An O atom (bonded to 1 In, 1 Ga and 1 Zn; 1.69 Å from the defect) at interstitial H (charge +1; as a hydroxyl; nearest metals Zn at 2.4 Å, Ga at 2.5 Å, Ga at 2.5 Å, In at 2.6 Å and In at 3.0 Å) in low-density non-crystalline InGaZnO₄ (mass density 5.53 g/cm³) was studied in HSE06 on r2SCAN geometries (remark: such values missed their lab check; a learned potential made the glass), where its quadrupole coupling C_Q of ¹⁷O equals 6.02 MHz.